We ran PBEsol on r²SCAN geometries on one impact of a neutral 25 eV Ar atom on α-quartz SiO2(0001) with 9.7 geminal silanols per nm², after 6.3 exchanges per nm² of OH for Cl (incident along the normal, on a line that passes 1.52 Å from Cl 0.7 Å above the top and 1.33 Å from O 2.2 Å below the top, slab at 0 K, at the moment of the greatest force on the projectile) (remark: not checked against measurements; one trajectory, not a mean) and found that its E_pot − E_pot(slab at rest, projectile at ∞) is 9.53 eV.
When one impact of a neutral 25 eV Kr atom on Si(100)-(2×1) surface with all dimers doubly occupied by F (one per dimer atom) (normal incidence, impact parameter 1.31 Å to Si (2.5 Å below the top) and 0.63 Å to another Si (3.9 Å below the top), slab at 0 K, at the instant of peak force on the projectile) is calculated with RPBE on r²SCAN geometries (remark: not checked against measurements; one trajectory, not a mean), the E_pot − E_pot(slab at rest, projectile at ∞) is 10.82 eV.
We ran r²SCAN+rVV10 on r²SCAN geometries on one impact of a neutral 25 eV He atom on fluorinated (-111)-oriented surface of monoclinic-phase HfO2 with fluorine at 18.3 atoms per square nanometre (impinging normally, impact parameters 1.14 Å (F, 1.0 Å above the top) and 1.30 Å (Hf, 0.5 Å below the top), slab 0 K, at the peak-force instant for the projectile) (remark: not checked against measurements; one trajectory, not a mean) and found that its E_pot − E_pot(slab at rest, projectile at ∞) is 16.74 eV.